a-InGaZnO (In:Ga:Zn = 3:1:2), O atom (bonded to 1 Ga and 3 Zn; 3.57 Å from the defect) at interstitial H (charge -1; as a hydroxyl; nearest metals In at 2.7 Å, In at 2.8 Å, In at 2.8 Å, Ga at 2.9 Å and Zn at 3.3 Å)
functional: r²SCAN
remark: such values missed their lab check; a learned potential made the glass; it may ionize in a larger cell; metals trap two of the electrons, and in HSE06 such forms are almost never as stable as charge +1
¹⁷O NMR quadrupolar coupling parameter C_Q: -2.43 MHz
quadrupolar asymmetry: 0.15

gaseous SiO(OH)2, name: dihydroxooxosilicon
functional: r2SCAN-D4//ωB97X-D3(BJ)
remark: not checked against measurements
vertical IE: 10.84 eV
first adiabatic ionization energy: 10.28 eV
adiabatic electron affinity Eea: 0.71 eV
anion VDE: 1.86 eV

a-InGaZnO (In:Ga:Zn = 1:1:4), hydroxyl's O at interstitial H (charge +1)
functional: r2SCAN with half a core hole
remark: such values missed their lab check; a learned potential made the glass; some sites include a lasting rearrangement of the glass
⟨E_onset⟩ of the O K edge (mean of 15 sites, σ_abs = 0.25 Mb, broadening 1 eV, aligned to exp. ZnO peak): 533.59 eV
O K-edge onset (σ = 0.25 Mb, 1 eV broadening, calibrated to expt. ZnO peak, min. of 15 sites): 532.22 eV
highest O K-edge XAS onset energy among 15 sites (at a cross section of 0.25 Mb, broadened by 1 eV, aligned to the experimental ZnO peak): 534.30 eV
spread (1 s.d.) of the X-ray absorption onset at the oxygen K edge among 15 sites: 0.57 eV
average O K-edge XAS onset for the 3 atoms with 1 Ga and 2 Zn nearest neighbors (σ_abs = 0.25 Mb, 1 eV broadening, calibrated against the measured peak of ZnO): 534.05 eV
average O K-edge XAS onset for the 4 atoms with 1 In and 2 Zn nearest neighbors (σ_abs = 0.25 Mb, 1 eV broadening, calibrated against the measured peak of ZnO): 533.61 eV

complex of two neighboring same-plane Se vacancies in a suspended monolayer of puckered SnSe
functional: r2SCAN+rVV10
remark: not checked against measurements
association energy for neutral defects (positive means attraction): 0.29 eV